Simulation summary

We ran DFT-r2SCAN on Ti2MnPdSb2 in R3m and found that its largest site-resolved magnetic moment is 2.56 Bohr magnetons, its μ_0M is 0.00 T and its absolute value of the spin polarization at E_F is 0.00 %.